| Formula | Symmetry | Functional | Elastic Debye temperature [K] |
|---|---|---|---|
| Sc6CN2 | C2/m, #12 | r²SCAN | 543.5 |
| Cd4BeS5 | I-4m2, #119 | r²SCAN | 256.2 |
| ZrGaAl2 | P4/mmm | GGA-PBEsol | 426.5 |
| Ba2Zn2In | C2/c, #15 | r²SCAN | 161.4 |